A Si atom (bonded to 3 C at 1.89 to 1.95 Å and 1 Si at 2.46 Å; 1.8 Å from the defect's centre; 6.7 Å into the 4H-SiC from the interface) at a C vacancy (charge -2; 6.9 Å into the 4H-SiC from the interface) in a stack of SiO$_{2}$ layer on the 4H-SiC(11-20) surface was studied in HSE06 ΔSCF (remark: atoms' shifts narrowly missed their lab check; one small model of the interface; the frozen core made Si's shifts 12% too large in test molecules), where its change in the same atom's Si 2p binding energy on introducing the defect equals -1.74 eV.